Simulation summary

## the gas-phase reaction ZnH(OiPr) → ZnH + OiPr
a collision-limit estimate on PBE0-D3(BJ) results
remark: not checked against measurements
log10 of an upper bound on the high-pressure rate constant in s⁻¹ (200 °C): -20.8
log10 of an upper bound on the high-pressure rate constant in s⁻¹ (300 °C): -14.0
log10 of an upper bound on the high-pressure rate constant in s⁻¹ (400 °C): -9.3

## Ge(110), with one H on each top Ge atom, etch step (*Ge)(*GeH)2GeH + HF(g) → (*GeH)2GeHF + *GeH (HF breaking the Ge-Ge back bond), 1.36 nm² cell
HSE06-D3(BJ)//r2SCAN+rVV10 with a ωB97M-V cluster correction results
remark: not checked against measurements
adsorption energy before reaction (negative if bound): -0.10 eV
reaction energy (from the separated reactants to the product): 0.25 eV

## amorphous SiO2 with 4.1 OH per nm², etch step (*O)2Si(OH)2 + H2O(g) → (*O)Si(OH)3 + *OH (H2O breaking the Si-O back bond; once the site has reacted with 1 H2O), at the Si that starts bonded to O at 1.62, O at 1.63, O at 1.63 and O at 1.64 Å, whose 1.63 Å bond breaks, 1.45 nm² cell
RPBE//r2SCAN+rVV10 results
remark: not checked against measurements; one patch of a glass that a learned potential made; one site of one small amorphous model; the surface is metastable, as it has a lower form
adsorption energy before reaction (negative if bound): -0.36 eV
reaction energy (from the separated reactants to the product): -0.28 eV
reaction energy (from the separated reactants to the product, at the best site found): -0.51 eV

## CH3C(O)2N* dissociation to CH3C(O)O* + N* at the (111) surface of copper
harmonic transition-state theory on rev-vdW-DF2 results
remark: this method missed its lab check on barriers
log10 of the forward rate constant in s⁻¹ (200 °C): 10.4
log10 of the forward rate constant in s⁻¹ (300 °C): 10.9
log10 of the forward rate constant in s⁻¹ (400 °C): 11.3
log10 of the backward rate constant in s⁻¹ (300 °C, per site at unit coverages): 1.9

## atomic F adsorbed on hydroxylated wurtzite ZnO(0001), with 5.6 bridging OH per nm², adsorbate density 0.92 nm^-2
rev-vdW-DF2//r2SCAN+rVV10 results
remark: not checked against measurements; a self-trapped state could be lower; the gap nearly closes, so it's sensitive to the cell and method; the slab has an unscreened polarization field
adsorption energy (negative if bound): -3.23 eV
adsorption energy (against half a free F2 molecule): -2.06 eV

## O2 on S's site in free-standing monolayer 1T-HfS2
r2SCAN+rVV10+SOC results
remark: the same atoms are lower as another defect; such values missed their lab check
transition level above valence band (+2/0): -0.42 eV
transition level below conduction band (+2/0): 1.99 eV
transition level relative to the vacuum level (+2/0): -7.07 eV

## reaction Ir(CH2CHCHCH2)(Cp)* + O* → Ir(Cp)* + CH2CHCHCH2O* on Ir(211)
optB88-vdW//rev-vdW-DF2 results
remark: the same calculation in rev-vdW-DF2 missed its lab check; the barrier may be far too high, as the path may not begin at the reactant's lowest pose; only an estimate, as no saddle converged
activation barrier from the separately adsorbed reactants: 2.02 eV

## Zn in place of one Mo atom 4.4 Å below the Mo(110) surface
r2SCAN+rVV10 on rescaled rev-vdW-DF2 geometries results
remark: the same calculation in rev-vdW-DF2 missed its lab check on pure metals
substitution energy (Zn taken from solid Zn, Mo returned to solid Mo): 0.51 eV